{"formula": "gas-phase reaction InCl3 + H2O2 → In(OOH)Cl2 + HCl", "xc": "r2SCAN-D4//ωB97X-D3(BJ)", "enthalpy change from reactants to products at 298 K [kJ/mol]": 73.6}
{"formula": "the gas-phase abstraction Si(CH3)3(N(CH3)2) + CF3 → Si(CH3)3(N(CH2)(CH3)) + CHF3", "xc": "r2SCAN-D4//ωB97X-D3(BJ)", "enthalpy change from reactants to products at 298 K [kJ/mol]": -59.9}
{"formula": "gas-phase reaction TiCl4 + CH3SH → Ti(CH3S)Cl3 + HCl", "xc": "r2SCAN-D4//ωB97X-D3(BJ)", "remark": "the same calculation in ωB97M-V missed its lab check on transition metals' reaction enthalpies", "enthalpy change from reactants to products at 298 K [kJ/mol]": 43.6}
{"formula": "gas-phase ligand exchange MoCp2Cl2 + Si2H6 → MoHCp2Cl + SiH3SiH2Cl", "xc": "PBE0-D3(BJ)//ωB97X-D3(BJ)", "remark": "not checked against measurements", "enthalpy change from reactants to products at 298 K [kJ/mol]": -43.0}
{"formula": "gas-phase reaction SiH(CH3)2(NH2) + NH3 → SiH(CH3)(NH2)2 + CH4", "xc": "PBE0-D3(BJ)//ωB97X-D3(BJ)", "enthalpy change from reactants to products at 298 K [kJ/mol]": -61.8}
{"formula": "gas-phase ligand-exchange reaction MoI4 + SiCl4 → MoClI3 + SiCl3I", "xc": "CCSD(T)//ωB97X-D3(BJ)", "remark": "not checked against measurements", "enthalpy change from reactants to products at 298 K [kJ/mol]": 35.4}
{"formula": "gas-phase reaction Hf(CH3O)3(NH2) + NH3 → Hf(CH3O)2(NH2)2 + CH3OH", "xc": "PBE0-D3(BJ)//ωB97X-D3(BJ)", "remark": "the same calculation in ωB97M-V missed its lab check on transition metals' reaction enthalpies", "enthalpy change from reactants to products at 298 K [kJ/mol]": 71.1}
{"formula": "gas-phase abstraction Pt(CH3)2(cod) + F → Pt(CH2)(CH3)(cod) + HF", "case": "cod: 1,5-cyclooctadiene", "xc": "ωB97M-V//ωB97X-D3(BJ)", "remark": "this method missed its lab check on transition metals' reaction enthalpies", "enthalpy change from reactants to products at 298 K [kJ/mol]": -155.7, "free enthalpy of reaction ΔrG at 100 °C and 1 bar [kJ/mol]": -164.2, "free enthalpy of reaction ΔrG at 200 °C and 1 bar [kJ/mol]": -166.7, "free enthalpy of reaction ΔrG at 300 °C and 1 bar [kJ/mol]": -169.3, "free enthalpy of reaction ΔrG at 400 °C and 1 bar [kJ/mol]": -172.0}
{"formula": "gas-phase ligand-exchange reaction WBr5 + Al(CH3)3 → W(CH3)Br4 + Al(CH3)2Br", "xc": "r2SCAN-D4//ωB97X-D3(BJ)", "remark": "not checked against measurements; strong spin-orbit coupling is left out", "enthalpy change from reactants to products at 298 K [kJ/mol]": -69.1}
{"formula": "gas-phase ligand-exchange reaction Ti(CH3)3F + Al(CH3)3 → Ti(CH3)4 + Al(CH3)2F", "xc": "PBE0-D3(BJ)//ωB97X-D3(BJ)", "remark": "not checked against measurements", "enthalpy change from reactants to products at 298 K [kJ/mol]": 33.7}
{"formula": "gas-phase reaction AlF2I + HI → AlFI2 + HF", "xc": "PBE0-D3(BJ)//ωB97X-D3(BJ)", "enthalpy change from reactants to products at 298 K [kJ/mol]": 26.4}
{"formula": "gas-phase ligand-exchange reaction ReF6 + SiH2Cl2 → ReClF5 + SiH2ClF", "xc": "CCSD(T)//ωB97X-D3(BJ)", "remark": "not checked against measurements; strong spin-orbit coupling is left out", "enthalpy change from reactants to products at 298 K [kJ/mol]": -45.6}
{"formula": "abstraction reaction Ni(dmap)2 + CH3 -> Ni(CH3N(CH3)CH2CH(CH2)O)(dmap) + CH4 (gas phase)", "case": "dmap: 1-dimethylamino-2-propoxide", "xc": "ωB97M-V//ωB97X-D3(BJ)", "remark": "this method missed its lab check on transition metals' reaction enthalpies", "enthalpy change from reactants to products at 298 K [kJ/mol]": -10.7, "free enthalpy of reaction ΔrG at 100 °C and 1 bar [kJ/mol]": -14.2, "free enthalpy of reaction ΔrG at 200 °C and 1 bar [kJ/mol]": -15.0, "free enthalpy of reaction ΔrG at 300 °C and 1 bar [kJ/mol]": -15.8, "free enthalpy of reaction ΔrG at 400 °C and 1 bar [kJ/mol]": -16.6}
{"formula": "exchange reaction SnCl4(g) + Al(N(CH3)2)3(g) → Sn(N(CH3)2)Cl3(g) + Al(N(CH3)2)2Cl(g)", "xc": "ωB97M-V//ωB97X-D3(BJ)", "remark": "not checked against measurements", "enthalpy change from reactants to products at 298 K [kJ/mol]": -19.4, "free enthalpy of reaction ΔrG at 100 °C and 1 bar [kJ/mol]": -31.9, "free enthalpy of reaction ΔrG at 200 °C and 1 bar [kJ/mol]": -34.9, "free enthalpy of reaction ΔrG at 300 °C and 1 bar [kJ/mol]": -37.9, "free enthalpy of reaction ΔrG at 400 °C and 1 bar [kJ/mol]": -40.9}
{"formula": "gas-phase protolysis InCp + CH3SH → In(CH3S) + CpH", "xc": "r2SCAN-D4//ωB97X-D3(BJ)", "enthalpy change from reactants to products at 298 K [kJ/mol]": 51.8}
{"formula": "Nb(N(CH3)2)5 + H2O2 → Nb(N(CH3)2)4(OOH) + HN(CH3)2 (gas phase)", "xc": "PW6B95-D3(BJ)//ωB97X-D3(BJ)", "remark": "the same calculation in ωB97M-V missed its lab check on transition metals' reaction enthalpies", "enthalpy change from reactants to products at 298 K [kJ/mol]": -68.6}
{"formula": "the gas-phase protolysis B(CH3)3 + PH3 → CH3B(CH3)PH2 + CH4", "xc": "r2SCAN-D4//ωB97X-D3(BJ)", "enthalpy change from reactants to products at 298 K [kJ/mol]": -23.0}
{"formula": "gas-phase ligand-exchange reaction NiCl2 + SiH(CH3)3 → NiHCl + SiCl(CH3)3", "xc": "CCSD(T)//ωB97X-D3(BJ)", "remark": "not checked against measurements; a large T1 diagnostic", "enthalpy change from reactants to products at 298 K [kJ/mol]": 35.7}
{"formula": "the gas-phase oxidative addition Ir(acac)(cod) + CH3OH → IrH(CH3O)(acac)(cod)", "case": "acac: acetylacetonate, cod: 1,5-cyclooctadiene", "xc": "PBE0-D3(BJ)//ωB97X-D3(BJ)", "remark": "the same calculation in ωB97M-V missed its lab check on transition metals' reaction enthalpies; a species has a lower, rearranged form", "enthalpy change from reactants to products at 298 K [kJ/mol]": 39.2}
{"formula": "gas-phase protolysis Pt(CH3)CpCl2 + HCl → PtCpCl3 + CH4", "xc": "PW6B95-D3(BJ)//ωB97X-D3(BJ)", "remark": "the same calculation in ωB97M-V missed its lab check on transition metals' reaction enthalpies", "enthalpy change from reactants to products at 298 K [kJ/mol]": -20.5}
{"formula": "the gas-phase abstraction Al(CH3CH(CH3)O)(CH3)2 + F → Al(CH3C(CH3)O)(CH3)2 + HF", "xc": "CCSD(T)//ωB97X-D3(BJ)", "enthalpy change from reactants to products at 298 K [kJ/mol]": -175.7}
{"formula": "gas-phase ligand exchange Ti(N(CH3)2)2Cl2 + Al(CH3)3 → Ti(N(CH3)2)(CH3)Cl2 + Al(N(CH3)2)(CH3)2", "xc": "PW6B95-D3(BJ)//ωB97X-D3(BJ)", "remark": "not checked against measurements", "enthalpy change from reactants to products at 298 K [kJ/mol]": 27.5}
{"formula": "the gas-phase protolysis TaCp(CO)4 + CH3OH → Ta(CH3O)(CO)4 + CpH", "xc": "PW6B95-D3(BJ)//ωB97X-D3(BJ)", "remark": "the same calculation in ωB97M-V missed its lab check on transition metals' reaction enthalpies", "enthalpy change from reactants to products at 298 K [kJ/mol]": 116.4}
{"formula": "gas-phase ligand-exchange reaction Al(CH3)2Cl + SiH2I2 → Al(CH3)ClI + SiH2ICH3", "xc": "PW6B95-D3(BJ)//ωB97X-D3(BJ)", "remark": "not checked against measurements", "enthalpy change from reactants to products at 298 K [kJ/mol]": -70.8}
{"formula": "gas-phase reaction Ta(CH3O)(CH3)3Cl + CH3OH → Ta(CH3O)2(CH3)3 + HCl", "xc": "r2SCAN-D4//ωB97X-D3(BJ)", "remark": "the same calculation in ωB97M-V missed its lab check on transition metals' reaction enthalpies", "enthalpy change from reactants to products at 298 K [kJ/mol]": 2.3}
{"formula": "gas-phase addition of N2H4 onto W((CH3)3CN)2(N(CH3)2)2, yielding the adduct W((CH3)3CNH)((CH3)3CN)(N(CH3)2)2(NH2NH)", "xc": "ωB97M-V//ωB97X-D3(BJ)", "remark": "not checked against measurements", "enthalpy change from reactants to products at 298 K [kJ/mol]": -11.4, "free enthalpy of reaction ΔrG at 100 °C and 1 bar [kJ/mol]": 61.6, "free enthalpy of reaction ΔrG at 200 °C and 1 bar [kJ/mol]": 80.2, "free enthalpy of reaction ΔrG at 300 °C and 1 bar [kJ/mol]": 98.4, "free enthalpy of reaction ΔrG at 400 °C and 1 bar [kJ/mol]": 116.2}
{"formula": "Ru(dmbd)(CO)2(g) + PH3(g) → RuH(dmbd)(PH2)(CO)2(g) (oxidative addition)", "case": "dmbd: 2,3-dimethylbutadiene", "xc": "PW6B95-D3(BJ)//ωB97X-D3(BJ)", "remark": "the same calculation in ωB97M-V missed its lab check on transition metals' reaction enthalpies; a species has a lower, rearranged form", "enthalpy change from reactants to products at 298 K [kJ/mol]": -49.8}
{"formula": "gas-phase silyl group transfer between RuCl4 and Si2Cl6 producing Ru(SiCl3)Cl3 and SiCl4", "xc": "PW6B95-D3(BJ)//ωB97X-D3(BJ)", "remark": "not checked against measurements; a ground state's spin is unsure", "enthalpy change from reactants to products at 298 K [kJ/mol]": -133.6}
{"formula": "gas-phase reaction HfCl4 + CH3SH → Hf(CH3S)Cl3 + HCl", "xc": "CCSD(T)//ωB97X-D3(BJ)", "remark": "the same calculation in ωB97M-V missed its lab check on transition metals' reaction enthalpies", "enthalpy change from reactants to products at 298 K [kJ/mol]": 61.7}
{"formula": "gas-phase ligand-exchange reaction RhH2Cl + BH3 → RhH3 + BH2Cl", "xc": "ωB97M-V//ωB97X-D3(BJ)", "remark": "not checked against measurements", "enthalpy change from reactants to products at 298 K [kJ/mol]": -61.8, "free enthalpy of reaction ΔrG at 100 °C and 1 bar [kJ/mol]": -61.7, "free enthalpy of reaction ΔrG at 200 °C and 1 bar [kJ/mol]": -61.5, "free enthalpy of reaction ΔrG at 300 °C and 1 bar [kJ/mol]": -61.3, "free enthalpy of reaction ΔrG at 400 °C and 1 bar [kJ/mol]": -61.1}
{"formula": "gas-phase oxidative addition WCp2 + SiH2Cl2 → W(SiH2Cl)Cp2Cl", "xc": "PW6B95-D3(BJ)//ωB97X-D3(BJ)", "remark": "the same calculation in ωB97M-V missed its lab check on transition metals' reaction enthalpies; strong spin-orbit coupling is left out", "enthalpy change from reactants to products at 298 K [kJ/mol]": -197.8}
{"formula": "the gas-phase ligand exchange ScBr3 + SiCl4 → ScBr2Cl + SiBrCl3", "xc": "ωB97M-V//ωB97X-D3(BJ)", "remark": "not checked against measurements", "enthalpy change from reactants to products at 298 K [kJ/mol]": 7.5, "free enthalpy of reaction ΔrG at 100 °C and 1 bar [kJ/mol]": -1.1, "free enthalpy of reaction ΔrG at 200 °C and 1 bar [kJ/mol]": -3.4, "free enthalpy of reaction ΔrG at 300 °C and 1 bar [kJ/mol]": -5.8, "free enthalpy of reaction ΔrG at 400 °C and 1 bar [kJ/mol]": -8.1}